Computed values

| Crystal | Symmetry | Case | Theory | Remark | Result |
|---|---|---|---|---|---|
| thallium rubidium gold oxide (TlRbAu2O4) | Amm2, No. 38 | - | PBEsol | - | reciprocal of the direction-averaged inverse hole effective mass 2.989 m_e |
| BiSbSe3 | - | two-dimensional (2D) nanosheet | PBE | - | reciprocal of the direction-averaged inverse hole effective mass 0.580 m_e |
| yttrium scandium gallium nitride (YSc3GaN5) | Cm, No. 8 | - | PBEsol | - | reciprocal of the direction-averaged inverse hole effective mass 0.532 m_e |
| ordered W0.75Mo0.25Se2 | Pmm2, No. 25 | (010) in-plane biaxial strain of +3%, no out-of-plane cell relaxation | GFN1-xTB (tight binding) | - | reciprocal of the direction-averaged inverse hole effective mass 0.663 m_e; strain energy 19.45 meV/atom; mean in-plane stress (negative in compression) 5.163 GPa |
| lanthanum bismuth aluminum oxide (LaBiAl2O6) | P4/nbm, No. 125 | - | PBE+D3(BJ) | - | reciprocal of the direction-averaged inverse hole effective mass 1.003 m_e |
| ordered In0.5GaAl0.5O3 | R3, No. 146 | under uniaxial strain of -2% in the [11-20] direction | PBEsol | doubtful | reciprocal of the direction-averaged inverse hole effective mass 1.532 m_e |
| GeSi2N4 | Pm, No. 6 | (100) in-plane biaxial strain of +1.2% | GFN1-xTB (tight binding) | - | reciprocal of the direction-averaged inverse hole effective mass 2.003 m_e; strain energy 3.213 meV/atom; mean in-plane stress (negative in compression) 3.657 GPa |
| Sc2SSe2 | P-6m2 | - | rSCAN | - | reciprocal of the direction-averaged inverse hole effective mass 0.253 m_e |
| cubic LaAlO3 | Pm-3m, No. 221 | under uniaxial strain of +3% in the [110] direction | PBE | - | reciprocal of the direction-averaged inverse hole effective mass 0.937 m_e; strain energy 9.339 meV/atom; axial stress under uniaxial loading (tensile positive) 9.077 GPa |
| hafnium tungsten oxide (HfWO5) | I4mm, No. 107 | - | PBEsol | doubtful | reciprocal of the direction-averaged inverse hole effective mass 1.560 m_e |
| ordered Sn0.25Ge0.75O2 | C2/m, No. 12 | under uniaxial strain of -0.5% in the [001] direction | PBEsol | - | reciprocal of the direction-averaged inverse hole effective mass 1.286 m_e |
| wurtzite MgTe | P63mc | +3% uniaxial strain along [1-100] | LDA (VWN) | - | reciprocal of the direction-averaged inverse hole effective mass 0.423 m_e |
| strontium aluminum tin oxide (SrAl2SnO6) | I-42m, No. 121 | - | PBEsol | - | reciprocal of the direction-averaged inverse hole effective mass 1.149 m_e |
| magnesium zinc oxide (Mg5Zn2O7) | C2/m, No. 12 | - | PBEsol | - | reciprocal of the direction-averaged inverse hole effective mass 2.149 m_e; Hill shear modulus 105.5 GPa; polycrystalline Young's modulus (Hill) 261.0 GPa; ν_VRH 0.237; polycrystalline longitudinal sound velocity 8.181 km/s |
| ordered Ba0.5Sr0.5ZrO3 | Pmm2, No. 25 | under uniaxial strain of +2.4% in the [001] direction | LDA | doubtful | reciprocal of the direction-averaged inverse hole effective mass 1.792 m_e |
| GeZrO4 | Pc, No. 7 | same cell size and shape as HfZrO4 | PBEsol | doubtful | reciprocal of the direction-averaged inverse hole effective mass 2.414 m_e |
| aluminum tin oxide (Al2SnO5) | Pnma, No. 62 | - | PBEsol | - | reciprocal of the direction-averaged inverse hole effective mass 3.990 m_e |
| LaYAl2O6 | R32 | +3.6% uniaxial strain along [11-20], other dimensions held | vdW-DF-cx | doubtful: the cells may differ in a second way, such as a distortion that only some of them made, so their differences needn't come from the stated change | reciprocal of the direction-averaged inverse hole effective mass 1.058 m_e |
| strontium titanium tin oxide (Sr2TiSnO6) | P4/m, No. 83 | same cell size and shape as Sr2HfSnO6 | PW91 | - | reciprocal of the direction-averaged inverse hole effective mass 1.206 m_e |
| ordered Sn0.25Ge0.25Si0.5O2 | P1, No. 1 | - | r2SCAN | doubtful | reciprocal of the direction-averaged inverse hole effective mass 6.058 m_e |
| CdZn2SeTe2 | Cm, No. 8 | (010) in-plane biaxial strain of +1.2% | r2SCAN | - | reciprocal of the direction-averaged inverse hole effective mass 0.238 m_e; strain energy 2.396 meV/atom; mean in-plane stress (negative in compression) 1.114 GPa |
| ordered W0.25Mo0.75SeTe | Pm, No. 6 | - | PBE | - | reciprocal of the direction-averaged inverse hole effective mass 1.343 m_e |
| cadmium mercury telluride (Cd5HgTe6) | P3m1, No. 156 | - | BLYP | - | reciprocal of the direction-averaged inverse hole effective mass 0.113 m_e |
| In4GaP5 | Cm | +1.5% biaxial strain in the (010) plane | LDA | - | reciprocal of the direction-averaged inverse hole effective mass 0.113 m_e; strain energy 4.708 meV/atom; mean in-plane stress (negative in compression) 2.140 GPa |